DFT results

## triclinic Cu2C3S3 (P-1), substitutional platinum on the sulfur site (site 2 of 3), 1 in 12
DFT-r2SCAN results
substitutional energy: 2.2 eV

## Sr2Au4Ga3Ge (C222), Zn substituting for Ga (4-fold site), 1 in 9
vdW-DF2 results
remark: doubtful: it relaxed to a cell whose proportions differ from the given one's by over 8%
substitutional energy: -0.1 eV

## Hg2ZnSTe2 (I-4m2), Cl substituting for S, 1 in 5
DFT-r2SCAN results
remark: doubtful
substitutional energy: -0.2 eV

## rhombohedral SnHfCd2O6 (R3), substitutional aluminum on the tin site, 1 in 4
optPBE-vdW results
remark: doubtful: it includes the strain energy of another functional's geometry
substitutional energy: -1.5 eV

## cubic PdTlF3 (Pm-3m), substitutional mercury on the thallium site, 1 in 8
MACE-MPA-0 (machine-learned potential) results
substitutional energy: 2.2 eV

## CdZn3S2Se2 (P-4m2), Te substituting for S, 1 in 8
DFT-HSE06 results
substitutional energy: 0.8 eV

## rhombohedral ordered Sn0.2Ge0.2Si0.6 (R-3m), substitutional antimony on the tin site, 1 in 6
optPBE-vdW results
remark: doubtful: it includes the strain energy of another functional's geometry
substitutional energy: 0.6 eV

## cubic ThGe (Fm-3m), substitutional indium on the germanium site, 1 in 16
MACE-MPA-0 (machine-learned potential) results
substitutional energy: 1.9 eV

## In4AlAsSb4 (Imm2), Ge substituting for Sb (site 2 of 4), 1 in 12
SOGGA11 results
remark: doubtful: it includes the strain energy of another functional's geometry
substitutional energy: 0.4 eV

## tetragonal ordered Mg0.125Cd0.75Zn0.125Se (P-42m), substitutional tellurium on the selenium site (next to 3 Cd and 1 Mg), 1 in 16
MACE-MPA-0 (machine-learned potential) results
substitutional energy: 0.5 eV

## triclinic Ge3Sb2SeTe5 (P1), substitutional tin on the germanium site (site 2 of 3), 1 in 9
BEEF-vdW results
remark: doubtful: it includes the strain energy of another functional's geometry
substitutional energy: -0.4 eV

## B2 TiRu (Pm-3m), As substituting for Ru, 1 in 16
DFT-HSE06 results
substitutional energy: 2.4 eV

## cubic PtSrBa (F-43m), substitutional gold on the platinum site, 1 in 8
DFT-HSE06 results
remark: doubtful: it includes the strain energy of another functional's geometry
substitutional energy: 0.5 eV

## monoclinic Y4SiSeS2 (P2/m), substitutional hafnium on the yttrium site (next to 3 S, 1 Se and 2 Si), 1 in 16
DFT-HSE06 results
substitutional energy: 1.7 eV

## wurtzite zinc selenide, substitutional silicon on the zinc site, 1 in 18
DFT-r2SCAN results
substitutional energy: 3.2 eV

## orthorhombic ordered Si0.5Sn0.5 (Pmna), substitutional gallium on the tin site, 1 in 16
SevenNet-l3i5 (machine-learned potential) results
substitutional energy: -0.2 eV

## monoclinic Al4W (Cm), substitutional germanium on the aluminum site (site 2 of 7), 1 in 24
DFT-PBEsol results
substitutional energy: 0.2 eV

## tetragonal ordered Hf0.5Zr0.5NiGe2 (P4mm), substitutional tungsten on the zirconium site, 1 in 4
r2SCAN+rVV10+SOC results
substitutional energy: 2.9 eV

## Mg5Ni (P-62m), Ca substituting for Mg (next to 10 Mg and 2 Ni), 1 in 30
vdW-DF results
remark: doubtful: it includes the strain energy of another functional's geometry
substitutional energy: 0.5 eV

## cubic Rh2ZrSc (Fm-3m), substitutional niobium on the zirconium site, 1 in 8
r2SCAN+D3(BJ)-ATM+SOC results
substitutional energy: 1.4 eV

## trigonal copper gallium telluride (CuGaTe2) (P3m1), substitutional iodine on the tellurium site (next to 3 Cu and 1 Ga), 1 in 18
SevenNet-0 (machine-learned potential) results
substitutional energy: -0.1 eV

## monoclinic Ag6YMg (C2/m), substitutional hafnium on the yttrium site, 1 in 4
DFT-HSE06 results
substitutional energy: 1.1 eV

## cubic RuCaBa2O6 (Fm-3m), substitutional tantalum on the calcium site, 1 in 4
DFT-r2SCAN results
remark: not the ground state
substitutional energy: -4.4 eV

## orthorhombic ordered NbAs0.25P0.75 (Pmm2), substitutional titanium on the niobium site (site 1 of 6), 1 in 16
DFT-r2SCAN results
substitutional energy: -0.1 eV